PBE gives the (100) surface of Cu5Ni (space group C2/m) (12.2 Å thick film) an electron work function of 4.77 eV. r2SCAN gives a sheet of SnSiSSe3 (remark: doubtful) a VBM depth below vacuum of 6.07 eV.